[HSE06 hybrid DFT] orthorhombic Na2AgP (space group Cmcm, no. 63): calculated widest gap near the Fermi level = 1.259 eV, calculated gap between filled and empty levels = 1.259 eV
[B1WC] cubic Fr2RbGaF6 (space group Fm-3m, no. 225): calculated widest gap near the Fermi level = 7.655 eV, calculated gap between filled and empty levels = 7.655 eV